Calculated properties

Within r²SCAN, the (10-11) surface plane of ilmenite-type ZnGeO₃ (space group #148) (film thickness 8.2 Å) is found to have an ionisation energy of 7.43 eV.

The (010) surface plane of SrN₆ (space group #70) (film thickness 11.5 Å) was studied in TPSS, where its ionisation energy equals 5.64 eV.